| Crystal | System | Functional | Remark | Result |
|---|---|---|---|---|
| H2O2 + SiF2(OH)(SiH3) reaction yielding H2O + SiF2(OH)(OSiH3) in water | pure water as a continuum only, non-dissociated solutes at 1 mol/L | ωB97M-V/C-PCM//B3LYP-D4 | checked against only a few measurements | Gibbs energy of reaction at 25 °C -540.7 kJ/mol |
| transformation of Hf(NH2)3(NHHf(NH2)3) into Hf(NH2)4 and Hf(NH2)3(OOH) by reaction with H2O2 under aqueous conditions | pure water as a continuum only, non-dissociated solutes at 1 mol/L | DLPNO-CCSD(T)/CBS//B3LYP-D4 plus ωB97M-V/SMD solvation | checked against only a few measurements | Gibbs energy of reaction at 25 °C -64.0 kJ/mol |
| H2O + Si(OH)(GeH3)2(SiH3) reaction yielding Si(OH)2(GeH3)2 + SiH4 in water | pure water as a continuum only, non-dissociated solutes at 1 mol/L | ωB97M-V/C-PCM//B3LYP-D4 | checked against only a few measurements | Gibbs energy of reaction at 25 °C -106.6 kJ/mol |
| the aqueous reaction CH3C(O)OOH + GeH3(GeH3) → CH3COOH + GeH3(OGeH3) | undissociated molecules at 1 mol/L in pure water, no explicit solvent | ωB97M-V/SMD//B3LYP-D4 | checked against only a few measurements | Gibbs energy of reaction at 25 °C -350.0 kJ/mol; electronic energy of reaction -354.0 kJ/mol |
| the aqueous reaction Si(CH3)2(NH2)(NHSiH3) + H2O → Si(OH)(CH3)2(NH2) + SiH3(NH2) | undissociated molecules at 1 mol/L in pure water, no explicit solvent | r2SCAN-D4/SMD//B3LYP-D4 | checked against only a few measurements | Gibbs energy of reaction at 25 °C -43.4 kJ/mol |
| the aqueous reaction Si(NH2)2(OSiH3)(NHSiH3) + H3PO4 → SiH3(NH2) + Si(NH2)2(OSiH3)(OP(O)(OH)2) | undissociated molecules at 1 mol/L in pure water, no explicit solvent | r2SCAN-D4/SMD//B3LYP-D4 | checked against only a few measurements | Gibbs energy of reaction at 25 °C -62.4 kJ/mol |
| transformation of Si(OH)3(OSiF(OH)2) into SiF(OH)2(ONH2) and Si(OH)4 by reaction with NH2OH under aqueous conditions | pure water as a continuum only, non-dissociated solutes at 1 mol/L | LC-ωPBE-D3(BJ)/SMD//B3LYP-D4 | checked against only a few measurements | Gibbs energy of reaction at 25 °C 21.2 kJ/mol |
| transformation of Sn(OH)3(NHSn(OH)3) into Sn(OH)3(NH2) and SnF(OH)3 by reaction with HF under aqueous conditions | pure water as a continuum only, non-dissociated solutes at 1 mol/L | LC-ωPBE-D3(BJ)/SMD//B3LYP-D4 | checked against only a few measurements; the continuum hydrates HF too weakly | Gibbs energy of reaction at 25 °C -41.1 kJ/mol |
| transformation of Ti(NH2)3(NHTi(NH2)3) into TiF(NH2)3 and Ti(NH2)4 by reaction with HF under aqueous conditions | pure water as a continuum only, non-dissociated solutes at 1 mol/L | r2SCAN-D4/SMD//B3LYP-D4 | checked against only a few measurements; the continuum hydrates HF too weakly | Gibbs energy of reaction at 25 °C -94.9 kJ/mol |
| the aqueous reaction HF + Si(OH)(GeH3)2(SiH3) → SiF(OH)(GeH3)2 + SiH4 | undissociated molecules at 1 mol/L in pure water, no explicit solvent | DLPNO-CCSD(T)/CBS//B3LYP-D4 plus ωB97M-V/SMD solvation | checked against only a few measurements; the continuum hydrates HF too weakly | Gibbs energy of reaction at 25 °C -128.0 kJ/mol |
| H2O + GeH2(GeH3)2 reaction yielding GeH4 + GeH2(OH)(GeH3) in water | pure water as a continuum only, non-dissociated solutes at 1 mol/L | ωB97M-V/SMD//B3LYP-D4 | checked against only a few measurements | Gibbs energy of reaction at 25 °C 8.3 kJ/mol; electronic energy of reaction 27.6 kJ/mol |
| aqueous reaction H3PO4 + Y(OH)2(OSi(OH)3)(H2O) → Y(OH)2(OP(O)(OH)2)(H2O) + Si(OH)4 | pure water as a continuum only, non-dissociated solutes at 1 mol/L | ωB97M-V/SMD//B3LYP-D4 | checked against only a few measurements | Gibbs energy of reaction at 25 °C -52.4 kJ/mol; electronic energy of reaction -53.7 kJ/mol |
| the aqueous reaction HF + Ge(OH)3(SnH3) → GeF(OH)3 + SnH4 | undissociated molecules at 1 mol/L in pure water, no explicit solvent | PBE0-D3(BJ)/SMD//B3LYP-D4 | checked against only a few measurements; the continuum hydrates HF too weakly | Gibbs energy of reaction at 25 °C -7.8 kJ/mol |
| reaction H2SO4 + Si(OH)3(NHSiH3) → SiH3(NH2) + Si(OH)3(OS(O)2(OH)) in water | pure water as a continuum only, non-dissociated solutes at 1 mol/L | LC-ωPBE-D3(BJ)/SMD//B3LYP-D4 | checked against only a few measurements | Gibbs energy of reaction at 25 °C -20.6 kJ/mol |
| aqueous reaction HF + H2F2O2Si2 (SMILES F[Si]1(F)O[SiH2]O1) → SiF3(OSiH2OH) | pure water as a continuum only, non-dissociated solutes at 1 mol/L | DLPNO-CCSD(T)/CBS//B3LYP-D4 plus ωB97M-V/SMD solvation | checked against only a few measurements; the continuum hydrates HF too weakly | Gibbs energy of reaction at 25 °C -130.4 kJ/mol |
| H2O2 + GeF(GeH3)3 reaction yielding H2O + GeF(GeH3)2(OGeH3) in water | pure water as a continuum only, non-dissociated solutes at 1 mol/L | ωB97M-V/C-PCM//B3LYP-D4 | checked against only a few measurements | Gibbs energy of reaction at 25 °C -361.5 kJ/mol |
| H2O2 + GeH2(GeH3)2 reaction yielding GeH2(OOH)(GeH3) + GeH4 in water | pure water as a continuum only, non-dissociated solutes at 1 mol/L | LC-ωPBE-D3(BJ)/SMD//B3LYP-D4 | checked against only a few measurements | Gibbs energy of reaction at 25 °C 20.9 kJ/mol |
| aqueous reaction HF + H8O7Si5 (SMILES O[Si]12O[SiH2]O[SiH](O[SiH2]O1)O[SiH2]O2) → H9FO7Si5 (SMILES O[SiH2]O[SiH]1O[SiH2]O[Si](O)(F)O[SiH2]O1) | pure water as a continuum only, non-dissociated solutes at 1 mol/L | PBE0-D3(BJ)/SMD//B3LYP-D4 | checked against only a few measurements; the continuum hydrates HF too weakly | Gibbs energy of reaction at 25 °C -13.6 kJ/mol |
| the aqueous reaction HCl + Y(OH)2(OYF2(H2O))(H2O) → YF2Cl(H2O) + Y(OH)3(H2O) | undissociated molecules at 1 mol/L in pure water, no explicit solvent | r2SCAN-D4/SMD//B3LYP-D4 | checked against only a few measurements | Gibbs energy of reaction at 25 °C -33.2 kJ/mol |
| transformation of Ti(OH)3(OSi(OH)3) into SiF(OH)3 and Ti(OH)4 by reaction with HF under aqueous conditions | pure water as a continuum only, non-dissociated solutes at 1 mol/L | LC-ωPBE-D3(BJ)/SMD//B3LYP-D4 | checked against only a few measurements; the continuum hydrates HF too weakly | Gibbs energy of reaction at 25 °C -28.3 kJ/mol |
| transformation of Si(OH)3(OAl(OH)2(H2O)) into Si(OH)4 and Al(OH)2(NH2)(H2O) by reaction with NH3 under aqueous conditions | pure water as a continuum only, non-dissociated solutes at 1 mol/L | r2SCAN-D4/SMD//B3LYP-D4 | checked against only a few measurements | Gibbs energy of reaction at 25 °C -8.7 kJ/mol |
| the aqueous reaction H2O2 + H16O2Si10 (SMILES O[Si]1(O)[SiH]2[SiH2][SiH]3[SiH2][SiH]([SiH2]2)[SiH2][SiH]1[SiH2]3) → H2O + H16O3Si10 (SMILES O[Si]1(O)O[SiH]2[SiH2][SiH]3[SiH2][SiH]([SiH2]2)[SiH2][SiH]1[SiH2]3) | undissociated molecules at 1 mol/L in pure water, no explicit solvent | r2SCAN-D4/SMD//B3LYP-D4 | checked against only a few measurements | Gibbs energy of reaction at 25 °C -507.7 kJ/mol |
| CH3C(O)OOH + Si(GeH3)3(OSiH3) reaction yielding CH3COOH + Si(GeH3)2(OGeH3)(OSiH3) in water | pure water as a continuum only, non-dissociated solutes at 1 mol/L | r2SCAN-D4/SMD//B3LYP-D4 | checked against only a few measurements | Gibbs energy of reaction at 25 °C -429.7 kJ/mol |
| H2O + SnH3(SiH3) reaction yielding SiH3(OH) + SnH4 in water | pure water as a continuum only, non-dissociated solutes at 1 mol/L | PBE0-D3(BJ)/SMD//B3LYP-D4 | checked against only a few measurements | Gibbs energy of reaction at 25 °C -42.0 kJ/mol |
| H2O + Si(OH)(SiH3)2(SnH3) reaction yielding Si(OH)2(SiH3)(SnH3) + SiH4 in water | pure water as a continuum only, non-dissociated solutes at 1 mol/L | ωB97M-V/C-PCM//B3LYP-D4 | checked against only a few measurements | Gibbs energy of reaction at 25 °C -102.5 kJ/mol |
| the aqueous reaction SiH2F2 + H2O → SiHF2(OH) + H2 | undissociated molecules at 1 mol/L in pure water, no explicit solvent | LC-ωPBE-D3(BJ)/SMD//B3LYP-D4 | checked against only a few measurements | Gibbs energy of reaction at 25 °C -92.0 kJ/mol |
| CH3C(O)OOH + GeH(OH)3 reaction yielding CH3COOH + Ge(OH)4 in water | pure water as a continuum only, non-dissociated solutes at 1 mol/L | ωB97M-V/SMD//B3LYP-D4 | checked against only a few measurements | Gibbs energy of reaction at 25 °C -375.7 kJ/mol; electronic energy of reaction -384.3 kJ/mol |
| aqueous reaction H2O + [BF(OH)2(OSiH3)]⁻ → [BF(OH)3]⁻ + SiH3(OH) | pure water as a continuum only, non-dissociated solutes at 1 mol/L | ωB97M-V/C-PCM//B3LYP-D4 | checked against only a few measurements | Gibbs energy of reaction at 25 °C 9.4 kJ/mol |
| formation of Si(CH3)3(OOH) and Si(OH)4 from Si(CH3)3(OSi(OH)3) and H2O2 in aqueous solution | pure water as a continuum only, non-dissociated solutes at 1 mol/L | ωB97M-V/SMD//B3LYP-D4 | checked against only a few measurements | Gibbs energy of reaction at 25 °C 18.1 kJ/mol; electronic energy of reaction 25.0 kJ/mol |
| the aqueous reaction Si(CH3)(OSiH3)3 + HF → CH4 + SiF(OSiH3)3 | undissociated molecules at 1 mol/L in pure water, no explicit solvent | PBE0-D3(BJ)/SMD//B3LYP-D4 | checked against only a few measurements; the continuum hydrates HF too weakly | Gibbs energy of reaction at 25 °C -119.4 kJ/mol |
| HF + Ge(OH)3(NH2) reaction yielding NH3 + GeF(OH)3 in water | pure water as a continuum only, non-dissociated solutes at 1 mol/L | PBE0-D3(BJ)/SMD//B3LYP-D4 | checked against only a few measurements; the continuum hydrates HF too weakly | Gibbs energy of reaction at 25 °C -41.6 kJ/mol |
| H2SO4 + Si(OH)3(OSi(OH)3) → Si(OH)3(OS(O)2(OH)) + Si(OH)4 (aqueous phase) | pure water as a continuum only, non-dissociated solutes at 1 mol/L | ωB97M-V/C-PCM//B3LYP-D4 | checked against only a few measurements | Gibbs energy of reaction at 25 °C 15.3 kJ/mol |